Simulation summary

CdGeBr4Cl2, sheet by r2SCAN → ionization energy 7.4 eV
B2NP in P3m1, (11-20) slab, 8.6 Å film by r2SCAN → ionization energy 4.8 eV